{"compound": "gaseous CF3CN⁻", "system": "doublet, anion of: trifluoroacetonitrile", "method": "ωB97X-D3(BJ)", "zero-point energy correction [eV]": 0.546, "smallest harmonic wavenumber [1/cm]": 75, "highest ν_harm [1/cm]": 1848}
{"compound": "OH-terminated α-cristobalite SiO2(101) bearing 4.9 single Si–OH groups per square nanometer", "system": "N atom (in a molecule with no bond to the surface; bonded to 2 C and Si; accepting an H bond from O) of intact adsorbed trimethyl(pyrrolidino)silane, surface coverage 0.61 nm⁻²", "method": "PBEsol ΔSCF on r2SCAN+rVV10 geometries", "remark": "not checked against measurements", "core-level N 1s binding-energy shift (relative to N bonded to 2 C and Si in gaseous SiMe3(NC4H8)) [eV]": 0.75}
{"compound": "gas-phase electron-impact dissociative ionization e + AlF(NH2) → Al(NH2)⁺ + F + 2e", "method": "B2GP-PLYP-D3(BJ)//ωB97X-D3(BJ)", "remark": "not checked against measurements", "0 K thermochemical limit for the reaction [eV]": 13.28}
{"compound": "non-crystalline InGaZnO4 formed by cooling at 3 kelvin per picosecond", "system": "O atom (bonded to 1 Ga and 2 Zn; to 2 Ga and 2 Zn without the defect; 2.13 Å from the defect) at an O vacancy (charge 0; the missing O was bonded to 2 In, 1 Ga and 1 Zn; nearest metals Zn at 1.5 Å, In at 1.9 Å, Ga at 2.1 Å, In at 3.0 Å and Ga at 3.6 Å)", "method": "r²SCAN", "remark": "not checked against measurements; a learned potential made the glass; includes a lasting rearrangement of the glass; with the core hole its sign may differ", "O 1s binding energy shift without final-state effects, relative to the O average in the defect-free film [eV]": -0.10, "O 1s binding energy shift without final-state effects, relative to the same atom in the absence of the defect [eV]": -0.14}
{"compound": "molybdenum (Mo)", "space_group": "No. 229", "system": "under [210] uniaxial tensile stress", "method": "r²SCAN", "lateral strain ε_lat parallel to [001] at 13.4% axial extension [%]": -2.3, "lateral strain ε_lat parallel to [001] at 15% axial extension [%]": -2.7, "lateral strain ε_lat parallel to [001] at 17.5% axial extension [%]": -3.3}
{"compound": "substitutional P at the Rh site of the Σ5 (310)[001] symmetric tilt grain boundary in CsCl-type RhAl", "system": "on the Rh site under the strongest compression, 1 solute/0.84 nm²", "method": "r²SCAN", "remark": "not checked against measurements", "bulk-to-segregation-site energy difference for the solute, substitutional in bulk RhAl as reference (negative = exothermic segregation) [eV]": -0.64}
{"compound": "hydroxylated m-HfO2(-111) slab with 2.3 singly coordinated and 2.3 bridge-bonded OH groups per nm² of surface", "system": "O atom (bonded to H and C; donating an H bond to O) of intact adsorbed EtCOOH, surface coverage 0.76 nm⁻²", "method": "PBEsol ΔSCF on r2SCAN+rVV10 geometries", "remark": "its lab check passed, but had no case like this; at best metastable, as a reacted form is lower", "O 1s BE (vs. E_vac of the adsorbate-free surface, one-point calibration to experiment) [eV]": 538.15, "binding energy offset of the oxygen 1s photoemission peak from the substrate's own peak [eV]": 2.80}
{"compound": "one adsorbed Cu atom at an A-type step (square microfacet) of Cu(111) with an alternating Cu–Co step edge", "method": "r2SCAN+rVV10", "remark": "the added element's arrangement is assumed", "ΔE(terrace → step foot) [eV]": -0.694}
{"compound": "the reaction RuCl3* → RuCl2* + Cl* on Ru(0001)", "method": "harmonic transition-state theory on r2SCAN+rVV10//rev-vdW-DF2", "remark": "the same calculation in rev-vdW-DF2 missed its lab check on barriers; no saddle, as the path falls straight to the products", "log10 of the forward rate constant in s⁻¹ at 200 °C": 13.0, "log10 of the forward rate constant in s⁻¹ at 300 °C": 13.1, "log10 of the forward rate constant in s⁻¹ at 400 °C": 13.1, "log10 of the reverse rate coefficient in s⁻¹ per surface site at 300 °C, for unit coverages of the reacting species": 5.0}
{"compound": "β-Si3N4(0001) surface with 6.0 NH2 and 6.0 NH groups per nm²", "system": "F atom (in F2Si; bonded to Si; one of 2 alike) of reacted SiF2 (turned into F2H2NSi (with NH2 from the slab, on Si)), surface coverage 0.67 nm⁻²", "method": "HSE06 ΔSCF on r2SCAN+rVV10 geometries", "remark": "its lab check passed, but had no case like this; other products may be lower", "F 1s BE (vs. E_vac of the adsorbate-free surface, one-point calibration to experiment) [eV]": 690.13}
{"compound": "amorphous oxide with a metal composition of In:Ga:Zn = 4:1:1", "system": "O atom (bonded to 4 In; 3.42 Å from the defect) at an O vacancy (charge +2; the missing O was bonded to 3 In and 1 Zn; nearest metals In at 2.4 Å, In at 2.6 Å, Zn at 2.6 Å, In at 2.7 Å and In at 3.3 Å)", "method": "r²SCAN", "remark": "not checked against measurements; a learned potential made the glass; without the cell's charged background, about 0.2 eV higher per unit of positive charge; with the core hole its sign may differ", "O 1s binding energy shift without final-state effects, relative to the O average in the defect-free film [eV]": 0.47, "O 1s binding energy shift without final-state effects, relative to the same atom in the absence of the defect [eV]": 0.10}
{"compound": "cubic dysprosium oxide", "system": "F in an interstitial position (F_i)", "method": "r²SCAN", "net atomic charge of F from Bader analysis, defect charge state -1 [e]": -0.83}
{"compound": "Zn_5 on clean AlN(10-10)", "system": "adsorption only, no surface reaction", "method": "r2SCAN+rVV10", "remark": "this method missed its lab check", "energy of the heaped or upright form less the flat-lying form [eV]": 0.71}
{"compound": "YCu", "space_group": "Pm-3m", "system": "r2SCAN structure", "method": "r2SCAN with spin–orbit coupling", "resistivity–mean free path product, constant-λ approximation [×10⁻¹⁶ Ω m²]": 11.3}
{"compound": "a 5-atom In cluster on monolayer MoS2", "system": "lowest form found, unreacted with the surface", "method": "r2SCAN+rVV10", "remark": "this method missed its lab check; a larger cell may hold a lower, longer shape; the program warned about an electronic state", "energy released per atom when isolated adatoms aggregate into the cluster (positive if exothermic) [eV]": 0.48, "energy to remove one atom from the cluster as an isolated adatom [eV]": 0.57, "average binding energy per atom of the supported cluster, free-atom reference (positive = bound) [eV]": 1.82, "E_frag (3 + 2 atoms, fragments adsorbed) [eV]": 1.46}
{"compound": "bare, unpassivated (0001) surface of the α polymorph of Al2O3", "system": "W atom (bonded to 4 N, and to 2 O of the surface) of intact adsorbed W(NtBu)2(NMe2)2, surface coverage 0.73 nm⁻²", "method": "HSE06 ΔSCF on r2SCAN+rVV10 geometries", "remark": "not checked against measurements; less sure, as electrons probably drifted into a level that the hole pulls down; less sure for a transition metal in a compound", "core-level W 4f7/2 binding-energy shift (relative to W bonded to 4 N in gaseous W(NtBu)2(NMe2)2) [eV]": 1.76}
{"compound": "CuCl2⁻(g) → CuCl⁻(g) + Cl(g)", "method": "ωB97M-V//ωB97X-D3(BJ)", "remark": "not checked against measurements; the double hybrid and the other functionals disagree", "0 K dissociation energy [eV]": 5.46}
{"compound": "a-InZnO (In:Zn = 1:3)", "system": "In atom (neighbours O at 2.09, 2.13, 2.14, 2.16 and 2.17 Å; nearest metal Zn at 3.05 Å; 5.27 Å from the defect) at an O vacancy (charge +1; the missing O was bonded to 2 In and 2 Zn; nearest metals In at 1.8 Å, Zn at 2.3 Å, In at 2.6 Å, Zn at 3.2 Å and Zn at 3.3 Å)", "method": "HSE06 on r2SCAN geometries", "remark": "a learned potential made the glass; it may ionize in a larger cell; this form is never the stable one in HSE06", "integrated s spin density within the atom's PAW sphere [electrons]": 0.003, "p-electron spin moment of the atom within its PAW sphere [electrons]": 0.002, "local d spin magnetization in the PAW sphere [electrons]": 0.000}
{"compound": "m-zirconia", "system": "H–Al complex (H_i–Al_Zr), charge 0, C1 symmetry, local vibrational mode: the 2nd highest of 2, a bend or wag of H across its bond to O", "method": "HSE06 at r2SCAN's lattice", "ω_harm (72-site cell, 1 k-point) [1/cm]": 947}
{"compound": "SiH3(NEt2) adsorbed on Si(100)-(2×1), with one Cl on each dimer atom", "system": "0.85 intact molecules per nm²", "method": "r2SCAN+rVV10", "E_def(surface) [eV]": 0.00, "ΔE_def of the adsorbate [eV]": 0.00, "adsorbate-surface interaction energy E_int at the adsorbed geometry [eV]": -0.38, "non-local van der Waals contribution to the adsorption energy [eV]": -0.27}
{"compound": "one nickel atom incorporated on the silicon sublattice in the outermost plane of the silicon-terminated (011) face of PtSi", "system": "unit cell with b < a < c, Ni leaves the site during geometry optimization", "method": "rev-vdW-DF2", "remark": "this method missed its lab check on pure metals", "E_sub (Ni replacing Si, vs. solid Si and FM solid Ni) [eV]": 0.65, "E_segr from a like site at 5.1 Å depth to this site (negative if exothermic) [eV]": -0.31}
{"compound": "CsCl-type nickel monoaluminide", "method": "r²SCAN", "remark": "not checked against measurements", "total Fermi surface area, summed over both spins [Å⁻²]": 42.0, "⟨vF⟩ [×10⁵ m/s]": 7.90, "electronic density of states at the Fermi energy, N(EF) [states/(eV atom)]": 0.395}
{"compound": "TiSi2", "space_group": "Fddd", "system": "free-standing 1.07 nm thick (001) film, with a the shortest axis and c the longest, 5 atomic layers, with 5.1 N atoms/nm² adsorbed in an ordered layer on the top face, 300 K, current along [100]", "method": "r²SCAN", "remark": "not checked against measurements", "Sharvin conductance per width GSh/W at a Fermi-level offset of -0.2 eV [G₀/nm]": 6.18, "Sharvin conductance per width GSh/W at a Fermi-level offset of -0.1 eV [G₀/nm]": 5.08, "Sharvin conductance per width GSh/W at a Fermi-level offset of +0.1 eV [G₀/nm]": 6.67, "Sharvin conductance per width GSh/W at a Fermi-level offset of +0.2 eV [G₀/nm]": 7.46}
{"compound": "amorphous In-Ga-Zn oxide (In:Ga:Zn = 3:1:1)", "system": "In atom (bonded to 6 O; 3.60 Å from the defect) at an O vacancy (charge +2; the missing O was bonded to 2 In and 2 Zn; nearest metals Zn at 2.2 Å, In at 2.4 Å, In at 2.5 Å, Zn at 2.7 Å and Ga at 3.4 Å)", "method": "r²SCAN", "remark": "not checked against measurements; a learned potential made the glass; without the cell's charged background, about 0.2 eV higher per unit of positive charge; with the core hole its sign may differ", "In 1s binding energy shift without final-state effects, relative to the In average in the defect-free film [eV]": 0.04, "In 1s binding energy shift without final-state effects, relative to the same atom in the absence of the defect [eV]": 0.45}